Computed values

Th2S2SeH2, As-on-Se substitution (As_Se) in a sheet, 1-in-4 replacement | HSE | electron affinity (EA) 6.78 eV
NiAlNO (P4/nmm), (100) surface, 3.5 Å film | HSE | electron affinity (EA) 4.18 eV
LiBeAs (P63mc), (11-20) surface, 5.8 Å film | HSE | electron affinity (EA) 3.73 eV
InTaO4(001) surface (C2/m, monoclinic), 6.6 Å thick film | GGA-PBEsol | electron affinity (EA) 6.00 eV
SrIrGaO6(11-20) surface (P312, trigonal), 10.3 Å thick film | EV93 | electron affinity (EA) 5.29 eV
Ba2ZnAsSb(100) surface (P2_1/m, monoclinic), 14.9 Å thick film | DFT-LDA | electron affinity (EA) 2.82 eV
ordered SnSe1.5S0.5, two-dimensional structure | HSE06@PBE | electron affinity (EA) 5.13 eV
TlAsSe3(100) surface (P2_1, monoclinic), 19.1 Å thick film | GGA-PBEsol | electron affinity (EA) 3.89 eV
KCuS(001) surface (Pnma, orthorhombic), 15.5 Å thick film | HISS | electron affinity (EA) 2.07 eV
KMnCl3 (P21/m), (010) surface, 7.8 Å film | GGA-PBEsol (remark: not the ground state) | electron affinity (EA) 3.45 eV
Hg3SeTe2(100) surface (I-4m2, tetragonal), 4.5 Å thick film | rSCAN | electron affinity (EA) 4.03 eV
ordered MgS0.2Se0.8(010) surface (Immm, orthorhombic), 8.1 Å thick film | GGA-PBEsol | electron affinity (EA) 3.40 eV
Cs2NaTiBr6, film with its surfaces parallel to the (110) planes, roughly 8 Å in thickness, outermost Br sites occupied by Cl | HSE | electron affinity (EA) 2.93 eV
RbAgHgTe2(100) surface (C2/m, monoclinic), 20.6 Å thick film | r²SCAN | electron affinity (EA) 3.41 eV
ordered In0.5Al0.5Se(010) surface (Cc, monoclinic), 4.3 Å thick film | HISS | electron affinity (EA) 3.21 eV
CsZnAs (P-6m2), (11-20) surface, 4.2 Å film | r²SCAN | electron affinity (EA) 1.38 eV
Ga3Al2NP4(010) surface (Cm, monoclinic), 3.7 Å thick film | GGA-PBEsol | electron affinity (EA) 3.64 eV
MgAl2GeN4(100) surface (I-42m, tetragonal), 6.8 Å thick film | HSE | electron affinity (EA) 5.91 eV
CsRbY2Se4(11-20) surface (P-6m2, hexagonal), 6.3 Å thick film | r²SCAN | electron affinity (EA) 2.21 eV
Cd3Hg2SeTe4 (Imm2), (100) surface, 4.6 Å film | r²SCAN | electron affinity (EA) 3.69 eV
ScInS3 (Cmc21), sheet, 1 layer | r2SCAN+D3(BJ) | electron affinity (EA) 4.48 eV
Sb2S3, neutral S vacancy (site 2 of 3) in a sheet, 30-atom cell | sX-LDA | electron affinity (EA) 4.15 eV
Sb2Te3, sheet | GGA-PBEsol | electron affinity (EA) 4.27 eV
ZrSHBr (R3m, rhombohedral), two-dimensional structure, 1L | DFT-LDA (remark: doubtful) | electron affinity (EA) 4.84 eV
Ba2ThCu2Se5(010) surface (C2/m, monoclinic), 8.4 Å thick film | GGA-PBEsol | electron affinity (EA) 3.17 eV
SiP, two-dimensional structure | vdW-DF3-opt1 | electron affinity (EA) 4.60 eV
Mg2HgS3(010) surface (Fdd2, orthorhombic), 12.1 Å thick film | optB88-vdW | electron affinity (EA) 4.49 eV
PtSnSe, film with its surfaces parallel to the (100) planes, roughly 9 Å in thickness, outermost Sn sites occupied by Ge | GGA-PBEsol | electron affinity (EA) 4.76 eV
BaGeP2(110) surface (I-42d, tetragonal), 5.1 Å thick film | r2SCAN+SOC | electron affinity (EA) 2.86 eV
AsP5, sheet | GGA-PBEsol (remark: doubtful) | electron affinity (EA) 4.19 eV
InNbO3 (R-3, rhombohedral), two-dimensional structure, 1L | r2SCAN+rVV10 | electron affinity (EA) 3.28 eV
BaTa2O6(110) surface (C2/m, monoclinic), 14.3 Å thick film | HISS+SOC | electron affinity (EA) 1.74 eV